First-principles data

| crystal | space group | case | theory | contrast of the reflectance between polarisations at 800 nm [points] |
|---|---|---|---|---|
| BaN6 | P63/m | wavelength: 800, thickness: 10 | GGA-PBEsol | 25 |